Formula; Space group; System; Method; Remark; Result
GaIn₅PSb₅; Cm, #8; cadmium incorporated on the indium sublattice (Cd_{In}) (site 1 of 5), 1 in 15; LDA; doubtful: it includes the strain energy of another functional's geometry; substitution energy 0.4 eV
hexagonal Pd₂Si; -; manganese incorporated on the silicon sublattice (Mn_{Si}) (site 1 of 2), 11.1% Mn; PBEsol+DMFT; -; "largest lasting moment of a d shell in the paramagnet 4.232 μB; largest instantaneous moment of a d shell 4.295 μB"
PtMg₂SrGe; I4mm, #107; (100) surface, 6.6 Å film; optB88-vdW; -; density of states within about 0.2 eV of the Fermi level 0.591 states/eV per atom
BiPdMg₄; C2/c, #15; -; HISS; -; density of states within about 0.4 eV of the Fermi level 0.271 states/eV per atom
SrCsN₉; C2/c, #15; sulfur incorporated on the nitrogen sublattice (S_{N}) (site 2 of 5), 1 in 36; r2SCAN+D4; doubtful: it includes the strain energy of another functional's geometry; substitution energy 0.8 eV
Ca4SeTe3; Cmmm; S substituting for Se, 1 in 4; PET-MAD-S 1.6+D3(BJ) (machine-learned potential); -; substitution energy -0.2 eV
IrAu2Zn5; I4/mmm; -; MACE-MPA-0 (machine-learned potential); -; "shear modulus (Hill average) 37.00 GPa; Young's modulus (Hill average) 101.3 GPa; elastic constant C11 177.1 GPa; elastic constant C12 101.7 GPa; elastic constant C13 117.0 GPa; elastic constant C33 143.3 GPa"
AlFe₂Ta; P4/mmm, #123; silicon incorporated on the aluminum sublattice (Si_{Al}), 1 in 8; PBEsol; -; substitution energy -0.2 eV